{"formula": "one Cu atom adsorbed on the Rh(111) slab with an applied equibiaxial tensile strain of 1.5%", "xc": "DFT-PBEsol", "remark": "not checked against measurements", "hopping diffusion barrier in the easiest direction [eV]": 0.124}
{"formula": "OH-terminated α-cristobalite SiO2(101) bearing 4.9 single Si–OH groups per square nanometer", "case": "Cl atom (in Cl3HOTa; bonded to Ta; Cl-Ta 2.38 Å; one of 2 alike) of the adsorbed product of the step O-TaCl4* + H2O → O-TaCl3(OH)* + HCl (earlier: TaCl5 binds at O-H and loses Cl as HCl), surface coverage 0.61 nm⁻²", "xc": "PBEsol ΔSCF on r²SCAN+rVV10 geometries", "remark": "not checked against measurements; the product may have lower forms", "core-level Cl 2p3/2 binding-energy shift (relative to Cl bonded to Ta in gaseous TaCl5, the mean over its unlike such atoms) [eV]": -1.20}